Calculated properties

clean (0001) surface of ruthenium, reaction Ti(NMe2)4 → Ti(NMe2)3* + NMe2* (Ti(NMe2)4 = tetrakis(dimethylamido)titanium) at a full inhibitor layer of aniline (bound by aniline → C6H6N* + ½ H2; 1.9 per nm²), in-plane cell area 1.57 nm², pressure of the gas 10 Pa | transition-state theory on optB88-vdW//r2SCAN+rVV10 (remark: not checked against measurements; from a constrained structure, not a true saddle; with estimated vibrations) | log10 k_fwd (k_fwd in s⁻¹, adsorbed reactant) at 250 °C -6.0
Si(100)-(2×1), with one H on each dimer atom, reaction Hf(NEtMe)4 → Hf(NEtMe)3* + NEtMe* (opening one of the surface's Si-Si bonds; Hf(NEtMe)4 = tetrakis(ethylmethylamido)hafnium), 1.18 nm² cell, gas at 10 Pa | transition-state theory on optB88-vdW//r2SCAN+rVV10 (remark: r2SCAN+rVV10 missed its lab check on sticking probabilities; crowded by its periodic images; with estimated vibrations) | log10 k_fwd (k_fwd in s⁻¹, adsorbed reactant) at 250 °C 0.2
amorphous SiO2 with 4.1 OH/nm², reaction O-H* + MoOF4 → O-MoOF3* + HF at a full inhibitor layer of (dimethylamino)trimethylsilane (bound by SiMe3(NMe2) + H* → SiC3H9* + C2H7N; 2.8 per nm²), in-plane cell area 1.45 nm², pressure of the gas 10 Pa | transition-state theory on HSE06-D3(BJ)//r2SCAN+rVV10 (remark: not checked against measurements; an unconfirmed saddle; one patch of a glass that a learned potential made; the slab has a lower form; with estimated vibrations) | log10 k_fwd (k_fwd in s⁻¹, adsorbed reactant) at 400 °C -1.3
bare W(110), reaction HfI4 → HfI3* + I* at a full inhibitor layer of butanal (bound by butanal → C4H7O* + ½ H2; 4.0 per nm²), 1.48 nm² cell, gas at 10 Pa | transition-state theory on rev-vdW-DF2//r2SCAN+rVV10 (remark: not checked against measurements; from a constrained structure, not a true saddle; the inhibitors move aside, over an unknown barrier; with estimated vibrations) | log10 k_fwd (k_fwd in s⁻¹, adsorbed reactant) at 250 °C -6.9
amorphous Al2O3 with 7.2 OH/nm², reaction SiMe2(tBu)(NMe2) → SiMe2(tBu)* + NMe2* (SiMe2(tBu)(NMe2) = (tert-butyl)(dimethylamino)dimethylsilane), in-plane cell area 1.11 nm², pressure of the gas 10 Pa | transition-state theory on HSE06-D3(BJ)//r2SCAN+rVV10 (remark: r2SCAN+rVV10 missed its lab check on sticking probabilities; a lower path may exist; one patch of a glass that a learned potential made; other bonds change too; the slab has a lower form; with estimated vibrations) | log10 k_fwd (k_fwd in s⁻¹, adsorbed reactant) at 250 °C -11.5
hydroxylated monoclinic ZrO2 (-111) surface with a bridging OH density of 4.5 nm⁻², reaction O-H* + Ru(tmm)(CO)3 → O-Ru(CO)3(tmm·H)* (Ru(tmm)(CO)3 = tricarbonyl(trimethylenemethane)ruthenium) at a full inhibitor layer of aniline (bound by aniline + OH* → C6H6N* + H2O; 2.3 per nm²), less one molecule per cell,, in-plane cell area 1.33 nm², pressure of the gas 10 Pa | transition-state theory on ωB97M-V//r2SCAN+rVV10 (remark: not checked against measurements; other bonds change too; with estimated vibrations) | log10 k_fwd (k_fwd in s⁻¹, adsorbed reactant) at 250 °C -0.7
amorphous HfO2 with 6.7 OH/nm², reaction O-H* + HfI4 → O-HfI3* + HI at a full inhibitor layer of butanethiol (bound by BuSH + OH* → C4H9S* + H2O; 3.3 per nm²), in-plane cell area 1.19 nm², pressure of the gas 10 Pa | transition-state theory on HSE06-D3(BJ)//r2SCAN+rVV10 (remark: not checked against measurements; one patch of a glass that a learned potential made; with estimated vibrations) | log10 k_fwd (k_fwd in s⁻¹, adsorbed reactant) at 250 °C -1.2
amorphous Si3N4 with surface densities of 4.3 NH2 and 4.3 NH per nm², reaction N-H* + WOCl4 → N-WCl4(OH)*, in-plane cell area 1.16 nm², pressure of the gas 10 Pa | transition-state theory on ωB97M-V//r2SCAN+rVV10 (remark: r2SCAN+rVV10 missed its lab check on sticking probabilities; includes a surface proton's move; its edge-sharing tetrahedra may be unusually reactive; one patch of a glass that a learned potential made; other bonds change too; the slab has a lower form) | log10 k_fwd (k_fwd in s⁻¹, adsorbed reactant) at 250 °C -0.8
amorphous Ta2O5 with 4.7 OH/nm², reaction O-[C3H9Si]* + Hf(NMe2)4 → O-Hf(NMe2)3* + [C3H9Si]NMe2 (Hf(NMe2)4 = tetrakis(dimethylamido)hafnium) at a full inhibitor layer of (dimethylamino)trimethylsilane (bound by SiMe3(NMe2) + H* → SiC3H9* + C2H7N; 3.9 per nm²), less one molecule per cell,, in-plane cell area 1.27 nm², pressure of the gas 10 Pa | transition-state theory on ωB97M-V//r2SCAN+rVV10 (remark: not checked against measurements; from a constrained structure, not a true saddle; one patch of a glass that a learned potential made; the slab has a lower form; with estimated vibrations) | log10 k_fwd (k_fwd in s⁻¹, adsorbed reactant) at 250 °C -6.8
a-MoO3 with 4.1 OH/nm² (Mo native oxide model), reaction BuSH → SBu* + H* (by S-H scission; BuSH = butanethiol), in-plane cell area 1.46 nm², pressure of the gas 10 Pa | transition-state theory on optB88-vdW//r2SCAN+rVV10 (remark: r2SCAN+rVV10 missed its lab check on sticking probabilities; an upper limit; from a constrained structure, not a true saddle; one patch of a glass that a learned potential made; with estimated vibrations) | log10 k_fwd (k_fwd in s⁻¹, adsorbed reactant) at 250 °C 0.9
clean (111) surface of copper, reaction HfCp2Cl2 → Hf(C5H5)2Cl* + Cl* (HfCp2Cl2 = dichlorobis(cyclopentadienyl)hafnium), in-plane cell area 0.88 nm², pressure of the gas 10 Pa | transition-state theory on optB88-vdW//r2SCAN+rVV10 (remark: r2SCAN+rVV10 missed its lab check on sticking probabilities) | log10 k_fwd (k_fwd in s⁻¹, adsorbed reactant) at 250 °C 6.5
bare C54 TiSi2(001) surface, reaction RuCpEt(CO)2 → Ru(C5H5)(CO)2* + Et* (RuCpEt(CO)2 = dicarbonyl(cyclopentadienyl)(ethyl)ruthenium), in-plane cell area 1.57 nm², pressure of the gas 10 Pa | transition-state theory on optB88-vdW//r2SCAN+rVV10 (remark: r2SCAN+rVV10 missed its lab check on sticking probabilities; a higher saddle may lie on the way; includes a rearrangement of the surface; the adsorbed molecule has a nearly broken bond; the slab has a lower form; with estimated vibrations) | log10 k_fwd (k_fwd in s⁻¹, adsorbed reactant) at 250 °C 2.4
OH-covered Cu2O(100) (5.6 bridging OH per nm²), a model for native Cu oxide, reaction C3H9Si* + H2O → C3H10OSi + H* at a full inhibitor layer of (dimethylamino)trimethylsilane (bound by SiMe3(NMe2) + H* → SiC3H9* + C2H7N; 2.8 per nm²), in-plane cell area 1.43 nm², pressure of the gas 10 Pa | transition-state theory on rev-vdW-DF2//r2SCAN+rVV10 (remark: r2SCAN+rVV10 missed its lab check on layers' densities and losses; with estimated vibrations) | log10 k_fwd (k_fwd in s⁻¹, adsorbed reactant) at 250 °C 2.9
clean (110) surface of molybdenum, reaction Mo(CO)6 → Mo(CO)6* (between the inhibitors) at a full inhibitor layer of (dimethylamino)trimethylsilane (bound by SiMe3(NMe2) → SiC5H14N* + ½ H2; 2.0 per nm²), in-plane cell area 1.54 nm², pressure of the gas 10 Pa | transition-state theory on optB88-vdW//r2SCAN+rVV10 (remark: not checked against measurements; from a constrained structure, not a true saddle; its electronic state is in doubt; the inhibitors move aside, over an unknown barrier; the top may be a constrained point on the way into the layer; with estimated vibrations) | log10 k_fwd (k_fwd in s⁻¹, adsorbed reactant) at 250 °C 3.7
bare TiN(100), reaction EtOH → C2H5O* + H* (by C-H scission, with the H going to the surface's N; EtOH = ethanol), 1.16 nm² cell, gas at 10 Pa | transition-state theory on optB88-vdW//r2SCAN+rVV10 (remark: r2SCAN+rVV10 missed its lab check on sticking probabilities; with estimated vibrations) | log10 k_fwd (k_fwd in s⁻¹, adsorbed reactant) at 250 °C 1.4